First-principles data

According to HSE06, ordered NaCd₀.₅Zn₁.₅Al₀.₅Ga₀.₅S₄ (P1) (fixed Ag₂CdZn₃AlGaS₈ cell) has a calculated smallest direct gap of 3.792 eV.

At the mBJ level, TiSiC2 (P-4m2) (at 1.5 GPa) shows a calculated band gap of 1.1 eV.